PET-OMAD-S (machine-learned potential) run on SnTiSe₄ (Imma) (remark: without LO-TO splitting) finished: maximum zone-center phonon frequency (no LO-TO splitting) = 273 cm-1
PBEsol run on CrVMgO₄ (Imma), P substituting for vanadium (P_V), on 1 of 4 sublattice sites finished: unit cell dimension a = 5.916 angstrom, lattice constant b = 5.979 angstrom, lattice parameter c = 7.927 angstrom, mean dopant–neighbour distance over the 6 closest atoms = 1.737 angstrom, volume change per atom = -2.385 %